Compound & System & Method & Remark & net atomic charge on the attacked Nb (Bader) [e] & Bader charge of the leaving oxygen [e] & Bader charge q of the attacking H from the incoming molecule [e] & Bader charge q(H) of the transferred atom [e] \\
\hline
amorphous Nb2O5 & reaction Nb-O + H2 → Nb-H + H-O of one molecule with one Nb-O bond, at one 1.89 Å bond picked as typical, with the attacked Nb bonded to 7 O, and the leaving O to 2 Nb at an angle of 139° to the bond, with the molecule beside it, before it reacts & r²SCAN+rVV10 & a learned potential made the glass & 2.85 & -1.13 & 0.00 & 0.00 \\